Calculated properties

At the r2SCAN-D4//PBE0-D3(BJ) level, the gas-phase reaction GeMe3(O2CH) → GeHMe3 + CO2 (remark: not checked against measurements) shows a ΔH‡_298K for a single step of 176.8 kJ/mol.
According to r2SCAN+rVV10, the reaction N-H* + Ru(EtCp)2 → N-Ru(EtCp)* + EtCpH (Ru(EtCp)2 = bis(ethylcyclopentadienyl)ruthenium) at a full inhibitor layer of HCOOH (bound by HCOOH + NH2* → CHO2* + NH3; 4.3 per nm²) on amorphous Si3N4 with 4.3 NH2 and 4.3 NH per nm² (1.16 nm² cell) (remark: one patch of a glass that a learned potential made; the slab has a lower form) has a H–C distance of the forming or breaking bond in the activated complex of 2.61 Å, a Ru–N distance of the forming or breaking bond in the activated complex of 2.15 Å, a N–H distance of the forming or breaking bond in the activated complex of 1.48 Å, a shortest of 5 reacting Ru–C distances in the TS geometry of 2.22 Å and a reacting Ru-C distance at the transition state, longest of 5 of 3.52 Å.
At the LAK on r2SCAN geometries level, an O atom (bonded to 3 In; 3.61 Å from the defect) at an O vacancy (charge +2; the missing O was bonded to 4 In; nearest metals In at 2.3 Å, In at 2.3 Å, In at 2.3 Å, In at 2.5 Å and In at 3.3 Å) in amorphous In-Zn oxide (In:Zn = 1:1) (remark: such values missed their lab check; a learned potential made the glass; the structure isn't a minimum in HSE06; includes a lasting rearrangement of the glass) shows a C_Q(¹⁷O) of 3.81 MHz.
According to r2SCAN meta-GGA, an O atom (bonded to 3 In and 1 Zn; 2.69 Å from the defect) at an O vacancy (charge +2; the missing O was bonded to 3 In and 1 Ga; nearest metals Ga at 2.1 Å, In at 2.5 Å, In at 2.5 Å, In at 2.7 Å and In at 3.3 Å) in amorphous phase of In-Ga-Zn-O with 3:1:1 cation stoichiometry (remark: not checked against measurements; a learned potential made the glass; without the cell's charged background, about 0.2 eV higher per unit of positive charge; with the core hole its sign may differ) has an initial-state O 1s core-level shift (CLS) from the mean O binding energy in the defect-free film of 0.55 eV and an initial-state O 1s core-level shift (CLS) from the same atom's binding energy in the pristine structure of 0.35 eV.
According to B3LYP-D4/C-PCM with no outer waters, [WO(O2)2(OH)(H2O)]- (solvent: water) (distorted pentagonal bipyramidal, singlet, ligand bound by 4 O; ligand, in any protonation state: peroxide) has an O–H distance for the bond involving the most positive hydrogen atom of 0.971 Å, a zero-point energy of 136.7 kJ/mol and a coordination number of W of 7.
According to r2SCAN-D4//ωB97X-D3(BJ), the reaction CI3(g) → CI2(g) + I(g) (remark: not checked against measurements) has a ΔE_diss(0 K) of 1.96 eV.
According to RPBE ΔSCF on r2SCAN+rVV10 geometries, an F atom (in F3S; bonded to S; F-S 1.69 Å) of reacted SF4 (split into F3S (on Ru) and F (on Ru)) on adsorbate-free Ru(0001) (surface coverage 0.99 nm⁻²) (remark: not checked against measurements; other products may be lower) has a core-level shift (CLS) of F 1s, after addition of the surface's pre-adsorption work function, with respect to the mean over the distinct F atoms bound to S in the free SF4 molecule of -5.17 eV.
At the rev-vdW-DF2 level, atomic P adsorbed on Al-terminated θ-CuAl2(001) shows a net QTAIM charge on the adsorbate of -1.84 e, an adsorption-induced work function change at a coverage of one adsorbate per 1.46 nm² of 0.28 eV and a maximum harmonic vibrational wavenumber of the adsorbate of 310 1/cm.
At the HSE06 band edges on the r2SCAN+rVV10 line-up level, an MFM capacitor of tetragonal (P4mm) BaTiO3 (001) with its TiC(001) top and bottom electrodes shorted (17 cation planes thick, ending in BaO, rock-salt TiC strained to fit the film, abrupt single-domain model) (remark: this method missed its lab check; the electrode is strained by up to 8.2%; carriers spilled into the film in r2SCAN+rVV10, so barriers and fields reflect a pinned band edge, not the interface) shows a Schottky barrier for electrons ΦBn (P away from the contact) of 0.18 eV, an electron injection barrier at the electrode to which the polarization points of 0.49 eV, a hole barrier height for polarization directed away from the interface of 3.16 eV and a hole barrier height for polarization directed toward the interface of 2.85 eV.
According to harmonic transition-state theory on r2SCAN+rVV10//rev-vdW-DF2, the reaction Ni(CH2CHCH)(Cp)* → Ni(Cp)* + CH2CHCH* on Ni-terminated δ-Ni2Si(100) (axes b < a < c) (remark: the same calculation in rev-vdW-DF2 missed its lab check on barriers) has a log₁₀ of the forward rate constant kf (s⁻¹) at 200 °C of 9.2, a log₁₀ of the forward rate constant kf (s⁻¹) at 300 °C of 9.9, a log₁₀ of the forward rate constant kf (s⁻¹) at 400 °C of 10.4 and a log10(k_rev/s⁻¹) at 300 °C, per site at unit coverages of 10.4.
At the RPBE on r2SCAN geometries level, a vacancy of Ta in amorphous Ta50Si20N30 (mean over sites) (remark: not checked against measurements; a learned potential made the glass; sites were chosen for an easy hop of the host's atom) shows a vacancy-mediated migration barrier of an adjacent Ta atom into the empty site of 1.61 eV.
According to ωB97M-V//r2SCAN+rVV10, the reaction O-Hf(NEtMe)3* + NH3 → O-Hf(NH2)(NEtMe)2* + HNEtMe (co-reactant's ligand exchange; following O-H* + Hf(NEtMe)4 → O-Hf(NEtMe)3* + HNEtMe; the grafted Hf is bonded to one O and one OH of the surface) on α-cristobalite SiO2(101) surface with a single-silanol density of 4.9 nm⁻² (surface cell area 1.63 nm²) (remark: r2SCAN+rVV10 missed its lab check on barriers; a barrierless path may exist; a lower path may exist; other bonds change too) has an activation energy from the adsorbed state of 1.13 eV, an ETS relative to separated reactants of 0.41 eV and a reverse barrier from the adsorbed products of 1.15 eV.
At the optB88-vdW on rev-vdW-DF2 geometries level, an ordered monolayer of the phosphonic acid C6H7O3P (R-PO(OH)2 → RPO3H* + ½ H2, R = phenyl) on uncoated TiN(100) substrate (3.74 molecules/nm², 1 per cell) (remark: not checked against measurements; noisy by about 0.05 eV) shows a Φ_bare of 3.20 eV.
According to DD-PBE0 on r2SCAN geometries, an interstitial ruthenium impurity in amorphous hydrogenated silicon-rich nitride (SiN:H, 13% H) (q = -1, EF = Eg/2 above the VBM, average of the lowest-energy sites of all cells) (remark: not checked against measurements; the glass is a bond-switching model) has a solution energy (atomic Ru reference) of -3.93 eV.
According to r2SCAN meta-GGA, F on O's site in amorphous In-Ga-Zn oxide (In:Ga:Zn = 2:1:2) (at an O site originally bonded to Ga at 1.82 Å, Ga at 1.85 Å, Zn at 1.98 Å, Fermi level at the conduction band minimum, against ½F2 and ½O2) (remark: a learned potential made the glass; not checked against measurements; one site in one model) has a formation energy in charge state +1 of -1.01 eV.
At the rev-vdW-DF2 level, the bond scission of adsorbed CH3C(CH2)CH3 that gives CH3C(CH2)CH2* and H* on molybdenum (110) (remark: not checked against measurements) shows a reaction energy for separately adsorbed reactants and products of -0.90 eV.
At the r2SCAN ΔSCF on r2SCAN+rVV10 geometries level, an O atom (in C5CrO5; bonded to C; one of 4 alike) of reacted Cr(CO)6 (split into C5CrO5 (on Ni and Si) and CO (on Ni)) on bare (010) surface of NiSi (space group Pnma, b < a and b < c) (surface coverage 0.89 nm⁻²) (remark: its lab check passed, but had no case like this; the thin slab distorts; the surface is metastable, as it has a lower form; other products may be lower) shows an O 1s core-level binding energy relative to EF (calibrated against one experimental peak) of 532.52 eV.
According to optB88-vdW//rev-vdW-DF2, W(CH3NCH2)* → W* + CH3NCH2* on the W(110) surface (remark: this method puts whole depositions too far uphill) has a reaction energy for separately adsorbed reactants and products of -0.32 eV.
At the GGA-PBEsol level, a free-standing 0.8 nm thick (110) film of CoAl (space group Pm-3m) (4 atomic layers, with 8.9 F atoms/nm² adsorbed in an ordered layer on the top face, 300 K, current along [001]) (remark: not checked against measurements) shows a ballistic conductance normalised to width of 9.00 G₀/nm, a Sharvin conductance per unit cross section GSh/A of 0.873 ×10¹⁵ S/m², a ballistic conductance per unit area normalised by its bulk value of 1.80, a relative conductivity σ/σ_bulk (constant-τ approximation, same τ for both) of 1.21 and a ballistic conductance ratio G/G_clean (same crystallographic direction) of 0.946.
According to vdW-DF2, adsorbed SF4 on clean CoSi2(111) with a Si–Co–Si triple layer as the outermost layer (coverage 0.91 per nm², reacted: split into SF (on Co and Si) and 3 × F (on Si), 3 S-F bonds opened) (remark: not checked against measurements; other products may be lower) has a reactive chemisorption energy, gas-phase reference (negative = exothermic) of -6.76 eV.
According to rev-vdW-DF2 on r2SCAN+rVV10 geometries, lone lithium adatom on suspended monolayer graphene with a carbon monovacancy (remark: the same calculation in r2SCAN+rVV10 missed its lab check) has a binding energy at the most stable site, relative to the free atom (positive = bound) of 2.82 eV, a saddle-point energy for passing through, measured from the free-atom limit of -0.12 eV, a ΔE at the most stable site, relative to an adatom on the defect-free sheet of -1.51 eV and an ETS for penetration vs. adatom on the pristine sheet of 1.19 eV.
At the r2SCAN + Boltzmann transport with a constant relaxation time level, rock salt hafnium nitride (r2SCAN-relaxed structure) (remark: this method missed its lab check on Hall coefficients for a constant mean free path) shows a low-field ordinary Hall constant at 295 K (positive if hole-like) of -1.22 ×10⁻¹⁰ m³/C.
At the HSE06 on r2SCAN geometries level, a Zn atom (neighbours O at 1.95, 1.96, 1.97 and 2.01 Å; H at 1.77 Å; nearest metal Zn at 2.92 Å; 1.77 Å from the defect) at interstitial H (charge 0; as H on metal; nearest metals Zn at 1.8 Å, Zn at 2.0 Å, In at 2.4 Å, Zn at 2.6 Å and In at 3.0 Å) in amorphous phase of In-Ga-Zn-O with 1:1:4 cation stoichiometry (remark: a learned potential made the glass; the structure isn't a minimum in HSE06; the isotropic part lacks core polarization; this form is never the stable one in HSE06) shows a zinc-67 isotropic hyperfine constant of -62.4 MHz, a zinc-67 principal hyperfine parameter A of smallest magnitude of -46.6 MHz, a zinc-67 principal hyperfine parameter A of intermediate magnitude of -64.3 MHz and a largest-magnitude ⁶⁷Zn A-tensor principal component of -76.4 MHz.
According to RPBE, an ordered alloy with Al on 1 of 16 Si sites in silicon (space group Fd-3m, #227) (Si15Al (F-43m), uncharged cell, pure shear stress on (111) along [11-2], other stresses zero) has a shear stress (true) at 21% applied shear strain of 6.39 GPa, a shear stress (true) at 24.5% applied shear strain of 6.66 GPa, a shear stress (true) at 28% applied shear strain of 6.84 GPa, a shear stress (true) at 31.5% applied shear strain of 6.87 GPa and a shear stress (true) at 35% applied shear strain of 6.64 GPa.